wurtzite GaN [P63mc], Be on Ga's site next to Fe on Ga's site, charge 0, spin 3, about C1 symmetry by PBEsol on HSE06 geometries (remark: a state with opposed spins is lower; not HSE06's ground state; not a gapped ground state in this method) -> net spin on all the Be atoms 0.02 electrons, net spin on all the Fe atoms 3.84 electrons, net spin on all the Ga atoms 0.17 electrons, net spin on all the N atoms 1.96 electrons
beta-Ga2O3 [C2/m], Be on Ga's site next to Hf on Ga's site, charge +1, spin 1/2, on the Ga site with 4 O at a mean 1.84 Å and the Ga site with 6 O at a mean 2.00 Å, about C1 symmetry by DD-PBE0 on HSE06 geometries -> net spin on all the Be atoms -0.01 electrons, net spin on all the Ga atoms -0.01 electrons, net spin on all the Hf atoms 0.00 electrons, net spin on all the O atoms 1.02 electrons
4H-SiC, phosphorus-beryllium pair (PSi–BeSi), 4H, charge state 0, spin 1/2, hk configuration on the Si sublattice, near-C1 symmetry by PBEsol on HSE06 geometries -> net spin on all the Be atoms 0.05 electrons, net spin on all the C atoms 0.87 electrons, net spin on all the P atoms 0.00 electrons, net spin on all the Si atoms 0.07 electrons
c-Si, beryllium at a substitutional site (BeSi), -1 charge state, S = 1/2, symmetry close to Cs by DD-PBE0 on HSE06 geometries (remark: probably depends on the cell's size) -> net spin on all the Be atoms 0.09 electrons, net spin on all the Si atoms 0.91 electrons
cubic diamond (C), nitrogen-beryllium pair (NC–BeC), 0 charge state, S = 1/2, symmetry close to Cs by DD-PBE0 on HSE06 geometries -> net spin on all the Be atoms 0.12 electrons, net spin on all the C atoms 0.88 electrons, net spin on all the N atoms 0.00 electrons